Computed values

Task: estimate the r²SCAN result for a Zn atom (bonded to 4 O; 3.55 Å from the defect) at interstitial H (charge +1; as a hydroxyl; nearest metals In at 2.6 Å, In at 2.7 Å, Zn at 2.8 Å, Zn at 3.0 Å and In at 3.1 Å) in underdense amorphous InGaZnO4 of density 5.53 g/cm³ (remark: such values missed their lab check; a learned potential made the glass).
Answer: C_Q(⁶⁷Zn) -19.5 MHz and quadrupolar asymmetry 0.57